With HSE06, we obtain for an O vacancy with added NH near the interface of amorphous SiO2 on amorphous InGaZnO4 (model 2) (1.3 Å into the amorphous InGaZnO4 from interface 2) (remark: one site in one model; the passivant doesn't stay bonded at the defect; the defect moves or rebonds away from this site; includes a wider rearrangement of the stack; an unsure charge correction; this method missed its lab check) an Et − Ev (+6/+5), a-InGaZnO₄ of 1.47 eV.